HISS gives B on Si's site next to Ga on Si's site in diamond cubic Si in Fd-3m (net spin 1 μB at charge -1 and 0 μB at charge -2) (remark: the pair isn't bound at some charges; such values missed their lab check) a vertical emission energy if radiative (electron capture at charge -1) of 0.46 eV, a vertical photoionization energy (electron release from charge -2) of 1.02 eV, a vertical emission energy if radiative (hole capture at charge -2) of 0.40 eV and a vertical photoionization energy (hole release from charge -1) of 0.96 eV. DFT-HSE06 predicts that the (Ca_Ga–Cd_Ga) defect complex in wurtzite GaN in P6_3mc (total magnetic moment 0 μB for q = 0 and 1 μB for q = -1) (remark: the spin is unsure; may be a broken-symmetry spin state; such energies were too low in their lab check) has a vertical emission energy if radiative (electron capture at charge 0) of 2.20 eV and a vertical photoionization energy (hole release from charge 0) of 1.02 eV. HISS predicts that Se_O in β-Ga2O3 (O site, CN = 4 (Ga), d_avg = 2.01 Å, M = 0 μB (q = +4), 1 μB (q = +3), metastable at q = +3) (remark: it has rearranged away from the named sites; one charge is never the lowest (negative U); an unsure charge correction; the host also self-traps holes; such values missed their lab check) has a vertical emission energy if radiative (hole capture at charge +3) of 0.70 eV. HISS predicts that the (Lu_Hf–V_O) defect complex in baddeleyite-type HfO2 (O site, CN = 3 (Hf), d_avg = 2.08 Å, M = 0 μB (q = +1), 1 μB (q = 0), metastable at q = 0) (remark: the host also self-traps holes; such values missed their lab check) has a vertical emission energy if radiative (hole capture at charge 0) of 3.19 eV and a vertical photoionization energy (hole release from charge +1) of 6.00 eV.